First-principles data

Formula, Space group, Case, Method, Result
In5Ga3Te4Se4, P3m1, at 6 GPa, HSE06+D3, computed smallest direct gap 0.893 eV
KBaBi, P-62m, -, PET-OMat-S (machine-learned potential), volume 44.1 Å³/atom